DFT results

When an isolated [110] nanowire with a diameter of 0.42 nm, made of molybdenum (Im-3m) (4 atoms per unit cell, T = 300 K, transport along the wire axis) is calculated with DFT (r2SCAN) (remark: not checked against measurements), the ballistic conductance is 4.00 G₀, the ballistic conductance per cross-sectional area is 2.20 ×10¹⁵ S/m², the ratio to the bulk's ballistic conductance per area is 1.91 and the ratio to the bulk's conductivity (at the same constant relaxation time) is 1.68.

When an isolated [001] nanowire with a diameter of 0.49 nm, made of Cu3Al (Pmmn) (a shorter than b, 7 atoms per repeat, as Al2Cu5, 300 K, current along the wire) is calculated with DFT (r2SCAN) (remark: not checked against measurements; partly reconstructed from the ideal cut; magnetic here, unlike the bulk, perhaps spuriously; another spin state competes), the ballistic conductance (Fermi level shifted by -0.2 eV) is 2.39 G₀, the ballistic conductance (Fermi level shifted by -0.1 eV) is 2.04 G₀, the ballistic conductance (Fermi level shifted by +0.1 eV) is 1.77 G₀ and the ballistic conductance (Fermi level shifted by +0.2 eV) is 2.86 G₀.

We ran RPBE on rescaled r²SCAN geometries on an isolated [010] nanowire with a diameter of 0.81 nm, made of dinickel silicide (Pnma) (18 atoms/cell, cell formula Ni12Si6, 300 K, I ∥ wire axis) (remark: not checked against measurements; partly reconstructed from the ideal cut) and found that its ballistic conductance (Fermi level shifted by -0.2 eV) is 4.62 G₀, its ballistic conductance (Fermi level shifted by -0.1 eV) is 4.35 G₀, its ballistic conductance (Fermi level shifted by +0.1 eV) is 4.46 G₀ and its ballistic conductance (Fermi level shifted by +0.2 eV) is 4.28 G₀.

We ran DFT (r2SCAN) on a free-standing 0.61 nm diameter [0001] nanowire of Cu2Al3 (P-3m1) (10 atoms per repeat, as Al6Cu4, 300 K, current along the wire) (remark: not checked against measurements; partly reconstructed from the ideal cut; gapped, so only thermal carriers conduct and the value is very unsure) and found that its ballistic conductance is 0.0225 G₀, its ballistic conductance per cross-sectional area is 0.0060 ×10¹⁵ S/m², its ratio to the bulk's ballistic conductance per area is 0.0113 and its ratio to the bulk's conductivity (at the same constant relaxation time) is 0.0034.